{"formula": "ordered ZnSe0.25S0.75", "sg": "P-43m, no. 215", "case": "Si_i center, chemically ordered alloy", "xc": "DFT-r2SCAN", "remark": "the guest may have taken a host atom's site", "nearest-neighbor Si-S distance (charge state +4) [Å]": 2.16}